DFT results

At the r2SCAN meta-GGA level, NiCo (P-6m2) shows a volume of 10.6 Å³ per atom.

At the r2SCAN+rVV10 level, HfGeF8 (C2/c) shows a volume of 11.9 Å³ per atom.

At the r2SCANh level, HfCaSe3 (Pnma) shows a volume of 24.9 Å³ per atom.

According to r2SCAN+rVV10, CuNi3Ge3Si (Pm) has a volume of 13.2 Å³ per atom.

According to r2SCAN+rVV10, NiAgPS4 (Pna21) has a volume of 20.8 Å³ per atom.

At the r2SCAN meta-GGA level, IrRu3 (P63/mmc) shows a volume of 13.7 Å³ per atom.

At the r2SCAN+rVV10 level, K2ZnSn (P63/mmc) shows a volume of 32.6 Å³ per atom.

According to r2SCAN meta-GGA, Sr2MgAlN3 (P1) has a volume of 15.5 Å³ per atom.

According to r2SCAN+rVV10, SnCr2Se5 (Pca21) has a volume of 22.3 Å³ per atom.

At the r2SCAN meta-GGA level, Nb3GaN6 (P21/m) shows a volume of 10.8 Å³ per atom.

According to r2SCAN+rVV10, NbTaSb2 (C2/m) has a volume of 21.4 Å³ per atom.

According to r2SCAN meta-GGA, NiFe6Mn (P-6m2) has a volume of 12.1 Å³ per atom.

At the r2SCAN meta-GGA level, CoMn2O6H (Pmn21) shows a volume of 8.2 Å³ per atom.

At the r2SCAN meta-GGA level, Ge2IrO6 (P42/mnm) shows a volume of 9.8 Å³ per atom.

According to r2SCAN meta-GGA, CmCo2 (I41/amd) has a volume of 15.8 Å³ per atom.

At the r2SCAN meta-GGA level, AuCuGe (P4/nmm) shows a volume of 16.0 Å³ per atom.

At the r2SCAN meta-GGA level, Sc2MoN4 (Fd-3m) shows a volume of 12.1 Å³ per atom.

At the r2SCAN meta-GGA level, Mo3WN6 (C2/m) shows a volume of 10.8 Å³ per atom.

According to r2SCAN+U, Fe4AgF14 (P21/c) has a volume of 12.3 Å³ per atom.

According to r2SCAN meta-GGA, Y5C (C2/m) has a volume of 28.8 Å³ per atom.

According to r2SCAN+rVV10, NiSb2Te5 (C2/m) has a volume of 29.0 Å³ per atom.

According to r2SCAN+U, Cu4Fe7In12TiO33 (P-6) has a volume of 12.2 Å³ per atom.

According to r2SCAN meta-GGA, FeNbB2 (Pnma) has a volume of 9.8 Å³ per atom.

According to r2SCAN meta-GGA, Cs8Na2Pb2(N3)S6 (P-1) has a volume of 35.5 Å³ per atom.

According to r2SCAN meta-GGA, HfBaTe2 (P63/mmc) has a volume of 31.6 Å³ per atom.

At the r2SCANh level, LaScB6H24 (P-31c) shows a volume of 10.4 Å³ per atom.

At the r2SCAN meta-GGA level, Zr2TiN4 (Pnma) shows a volume of 11.3 Å³ per atom.

At the r2SCAN meta-GGA level, YGe3N3 (P1) shows a volume of 15.7 Å³ per atom.

According to r2SCAN meta-GGA, trimanganese carbide (Pnma) has a volume of 10.7 Å³ per atom.

According to r2SCAN+rVV10, La2WO5(O2) (P1) has a volume of 13.9 Å³ per atom.

According to r2SCAN meta-GGA, AlCo3O6 (R3) has a volume of 8.5 Å³ per atom.

According to r2SCAN+rVV10, SnZnS (P21) has a volume of 24.4 Å³ per atom.